DFT results

Within DFT-LDA, cubic MnCo2Pb in #225 is found to have a mean density of states in a window of roughly ±0.2 eV centred on EF of 0.410 states/eV per atom, an average electron speed at the Fermi level of 4.825 10⁵ m/s, a near-EF spin polarization of 56.01 % and a largest local spin magnetic moment μ_spin of 3.226 μ_B.
Within DFT (PBEsol), Zr4Pd3Au in Pm is found to have a mean density of states in a window of roughly ±0.2 eV centred on EF of 0.990 states/eV per atom.